Simulation summary

According to r2SCAN, the 193Ir Mössbauer spectrum of MgTi2Co2Ir2Al (P-4m2) has an isomeric shift of iridium referred to Ir metal of 1.40 mm/s.
At the r²SCAN+rVV10 shifted to the HSE06 gap level, Y3CeCs4S8 (R-3m) shows a refractive index for 589 nm light polarised normal to the c axis of 2.08 and a refractive index nc at 589 nm of 2.03.